DFT (r2SCAN) gives Co at the Σ5 (310)[001] symmetric tilt grain boundary in bcc Nb (most stable site, one solute atom per 0.86 nm²) (remark: the two sides sheared, so it depends on the coverage) a distance from the Co solute to the nearest Nb atom of 2.44 Å, a Co solute charge from Bader analysis of -1.30 e, a magnetic moment of the Co solute (Hirshfeld) of 0.00 μ_B and a V_Voronoi of the Co solute of 14.4 Å^3.